* half-Heusler CaAuBi: r2SCAN, Reuss's bound at 300 K r2SCAN-calculated K_Reuss at 300 K 53.9 GPa
* monoclinic VP2 (C2/m): r2SCAN, Reuss's bound at 300 K r2SCAN-calculated K_Reuss at 300 K 153.1 GPa
* trigonal ScTi2N3 (P-3m1): r2SCAN, Reuss's bound at 300 K r2SCAN-calculated K_Reuss at 300 K 255.6 GPa
* fluorite-type NiSi2: r2SCAN, Reuss's bound at 300 K r2SCAN-calculated K_Reuss at 300 K 154.7 GPa
* orthorhombic W2CoB2 (Immm): r2SCAN, Reuss's bound at 300 K r2SCAN-calculated K_Reuss at 300 K 347.1 GPa
* tetragonal MgZrN2 (I4_1/amd): r2SCAN, Reuss's bound at 300 K r2SCAN-calculated K_Reuss at 300 K 184.2 GPa
* rhombohedral ordered Ga0.25Al1.75O3 (R-3): r2SCAN, Reuss's bound at 300 K r2SCAN-calculated K_Reuss at 300 K 243.9 GPa